DFT results

crystal & symmetry & theory & result \\
\hline
Rb2KNp2O7 & P21 & r2SCAN meta-GGA & cohesive energy 5.39 eV atom⁻¹; ρ 6.31 g cm⁻³ \\
ScPuNSe2 & P4/nmm & r2SCAN meta-GGA & cohesive energy 5.20 eV atom⁻¹; DOS at the Fermi level 0.23 per eV per atom; band-structure Sommerfeld coefficient γ_band 2.70 mJ/(mol K²); ρ 7.47 g cm⁻³ \\
BiCu2NpO2S2 & P4mm & r2SCAN meta-GGA & cohesive energy 4.66 eV atom⁻¹; ρ 8.66 g cm⁻³ \\
Ba2GdPuO6 & Fm-3m & r2SCAN meta-GGA & cohesive energy 6.14 eV atom⁻¹; ρ 7.63 g cm⁻³ \\